[HSE06] m-hafnia, sulfur dopant on an oxygen site next to a calcium dopant on a hafnium site, charge -1, spin 1/2, on the O site with 3 Hf at a mean 2.08 Å, about C1 symmetry, nucleus: S with 2 O at 2.35 to 2.57 Å, 3 Hf at 2.43 to 2.75 Å and 1 Ca at 2.90 Å, part of the defect and with the most spin (remark: this charge is never the stable one): ³³S nuclear quadrupole coupling constant = -31.6 MHz, η = 0.12, Voronoi spin population of the atom = 0.585 electrons, PAW-sphere s spin population of the atom = 0.014 electrons, integrated p spin density inside the atomic PAW sphere = 0.387 electrons, d-projected spin magnetization within the atom's PAW sphere = 0.003 electrons
[HSE06 on r2SCAN geometries] amorphous InGaZnO_x (In/Ga/Zn molar ratio 5/1/6), Zn atom (bonded to 4 O at 1.90 to 2.08 Å), pristine structure from quench run 7 (remark: such values missed their lab check; a learned potential made the glass): zinc-67 quadrupolar coupling C_Q = -24.9 MHz
[HSE06 ΔSCF on r2SCAN+rVV10 geometries] α-cristobalite SiO2(101) with 4.9 single silanols per nm², C atom (in C2H4Ga; bonded to 2 H, C and Ga; one of 2 alike) of the adsorbed product of the step O-GaEt2* → O-Ga(CH2CH2)* + C2H6 (earlier: GaEt3 binds at O-H and loses Et as C2H6), coverage 0.61 per nm² (remark: not checked against measurements; the product may have lower forms): C 1s chemical shift relative to C bonded to 2 H, C and Ga in gas-phase Ga(C2H5)3 = -0.55 eV
[HSE06 on r2SCAN geometries] non-crystalline In-Zn oxide of metal composition In:Zn = 1:3, Zn atom (bonded to 4 O at 2.01 to 2.06 Å), pristine structure from quench run 5 (remark: such values missed their lab check; a learned potential made the glass): zinc-67 quadrupolar coupling C_Q = 17.5 MHz